Relaxed structures from a DFT study of trisilylamine adsorbed on Si(111), with one Cl on each top Si atom

They can include metastable forms and reference structures, such as a clean host or a free molecule. Learned potentials proposed many of the starting structures, and made any amorphous part.

A slab (Cl9H18NSi57), relaxed in r2SCAN+rVV10 with the first 27 atoms held:
85
Lattice="11.531 0 0 -5.7655 9.9862 0 0 0 32" pbc="T T F"
H 1.921 1.11 5
H 5.765 1.11 5
H 9.609 1.11 5
H 0 4.439 5
H 3.843 4.439 5
H 7.687 4.439 5
H -1.922 7.767 5
H 1.921 7.767 5
H 5.765 7.767 5
Si 1.922 1.11 6.495
Si 5.766 1.11 6.495
Si 9.609 1.11 6.495
Si 0 4.438 6.495
Si 3.844 4.438 6.495
Si 7.687 4.438 6.495
Si -1.922 7.767 6.495
Si 1.922 7.767 6.495
Si 5.766 7.767 6.495
Si 0 0 7.28
Si 3.844 0 7.28
Si 7.687 0 7.28
Si -1.922 3.329 7.28
Si 1.922 3.329 7.28
Si 5.766 3.329 7.28
Si -3.844 6.657 7.28
Si 0 6.657 7.28
Si 3.844 6.657 7.28
Si 0 0 9.628
Si 3.844 -0.001 9.628
Si 7.688 -0.001 9.629
Si -1.921 3.329 9.628
Si 1.922 3.329 9.628
Si 5.766 3.329 9.628
Si -3.844 6.657 9.628
Si 0 6.658 9.628
Si 3.843 6.657 9.628
Si 0.001 2.219 10.414
Si 3.844 2.218 10.414
Si 7.688 2.218 10.414
Si -1.921 5.548 10.414
Si 1.922 5.548 10.416
Si 5.766 5.548 10.414
Si -3.843 8.876 10.414
Si 0.001 8.877 10.416
Si 3.845 8.876 10.416
Si 0.001 2.219 12.769
Si 3.844 2.218 12.769
Si 7.688 2.218 12.769
Si -1.921 5.548 12.769
Si 1.921 5.548 12.771
Si 5.765 5.548 12.769
Si -3.844 8.877 12.769
Si 0.001 8.877 12.772
Si 3.845 8.875 12.772
Si 1.923 1.109 13.541
Si 5.766 1.11 13.541
Si 9.611 1.109 13.538
Si 0 4.437 13.541
Si 3.843 4.437 13.538
Si 7.688 4.438 13.535
Si -1.921 7.768 13.538
Si 1.923 7.766 13.543
Si 5.768 7.766 13.541
Cl 1.924 1.109 15.602
Cl 5.769 1.118 15.603
Cl 9.614 1.112 15.6
Cl -0.007 4.434 15.604
Cl 3.846 4.433 15.6
Cl 7.688 4.438 15.6
Cl -1.925 7.768 15.6
Cl 1.924 7.766 15.605
Cl 5.775 7.76 15.603
H 7.647 1.975 17.955
H -1.702 5.65 17.956
H 5.558 5.705 17.959
H 9.764 2.898 18.71
H 5.298 3.408 18.708
H -3.559 7.02 18.717
N 7.678 4.441 18.922
Si 8.304 2.824 18.977
Si 5.964 4.708 18.978
Si -2.765 5.792 18.98
H 8.093 2.195 20.306
H 5.526 5.202 20.309
H -2.114 5.92 20.309

A slab (Cl9H18NSi57), relaxed in r2SCAN+rVV10 with the first 27 atoms held:
85
Lattice="11.531 0 0 -5.7655 9.9862 0 0 0 32" pbc="T T F"
H 1.921 1.11 5
H 5.765 1.11 5
H 9.609 1.11 5
H 0 4.439 5
H 3.843 4.439 5
H 7.687 4.439 5
H -1.922 7.767 5
H 1.921 7.767 5
H 5.765 7.767 5
Si 1.922 1.11 6.495
Si 5.766 1.11 6.495
Si 9.609 1.11 6.495
Si 0 4.438 6.495
Si 3.844 4.438 6.495
Si 7.687 4.438 6.495
Si -1.922 7.767 6.495
Si 1.922 7.767 6.495
Si 5.766 7.767 6.495
Si 0 0 7.28
Si 3.844 0 7.28
Si 7.687 0 7.28
Si -1.922 3.329 7.28
Si 1.922 3.329 7.28
Si 5.766 3.329 7.28
Si -3.844 6.657 7.28
Si 0 6.657 7.28
Si 3.844 6.657 7.28
Si 0 0 9.629
Si 3.843 0 9.629
Si 7.687 0 9.628
Si -1.921 3.328 9.628
Si 1.923 3.328 9.629
Si 5.766 3.329 9.629
Si -3.843 6.657 9.628
Si 0 6.657 9.628
Si 3.844 6.657 9.628
Si 0.001 2.219 10.416
Si 3.845 2.218 10.416
Si 7.688 2.219 10.414
Si -1.921 5.547 10.414
Si 1.923 5.547 10.415
Si 5.767 5.547 10.415
Si -3.843 8.876 10.416
Si 0 8.876 10.415
Si 3.845 8.876 10.415
Si 0.002 2.22 12.772
Si 3.845 2.218 12.772
Si 7.688 2.219 12.769
Si -1.922 5.547 12.769
Si 1.923 5.546 12.77
Si 5.767 5.547 12.77
Si -3.844 8.876 12.772
Si 0 8.876 12.769
Si 3.845 8.877 12.769
Si 1.923 1.109 13.543
Si 5.768 1.108 13.542
Si 9.61 1.11 13.538
Si 0.001 4.439 13.542
Si 3.846 4.437 13.539
Si 7.689 4.438 13.542
Si -1.922 7.765 13.538
Si 1.923 7.766 13.536
Si 5.766 7.765 13.542
Cl 1.924 1.108 15.606
Cl 5.775 1.102 15.604
Cl 9.608 1.11 15.601
Cl 0.004 4.447 15.604
Cl 3.849 4.439 15.601
Cl 7.689 4.437 15.604
Cl -1.919 7.762 15.601
Cl 1.923 7.766 15.601
Cl 5.759 7.763 15.604
H 1.878 5.299 17.956
H -0.195 9.038 17.956
H 4.08 8.961 17.957
H 7.996 0.357 18.712
H 3.997 6.209 18.72
H -0.466 6.747 18.718
N 1.921 7.767 18.922
Si 2.536 6.145 18.98
Si 0.208 8.044 18.98
Si 3.017 9.111 18.978
H 2.315 5.519 20.309
H -0.225 8.548 20.309
H 3.667 9.238 20.308
